When rhombohedral ScInSnSe$_4$ [R3m, No. 160] (gap: HSE06, wavelength: 365, period: 100, width: 30, height: 150) is calculated with Meep, on r2SCAN with the gap of HSE06, the wire-grid extinction ratio at 365 nm is 42.8 dB and the wire-grid transmittance at 365 nm is 60 %.
When LiMgBi [Cmmm] (gap: own, wavelength: 365, period: 100, width: 30, height: 150) is calculated with Meep, on r2SCAN, the wire-grid extinction ratio at 365 nm is 29.4 dB and the wire-grid transmittance at 365 nm is 65 %.